formula & symmetry & case & method & remark & result \\
\hline
Ru2Co3Si5 & P4/mmm & (110) surface, 4.1 Å film & PBEsol & - & DOS within ~0.2 eV of EF 0.653 states/eV per atom \\
In2GaAlP4 & Cm & neutral P vacancy (site 7 of 8), 32-atom cell & r²SCAN+rVV10 & doubtful & net μ_spin per cell 0.333 Bohr magnetons; maximum site-projected spin moment 0.033 Bohr magnetons \\
scheelite-type CaMoO4(001) slab & - & t_film = 8.7 Å & PET-OMat-S (machine-learned potential) & - & surface energy per unit area 0.4 J/m2 \\
Na5InSe4 & P21/m, #11 & - & PBEsol & - & mean atomic volume 26 A^3/atom \\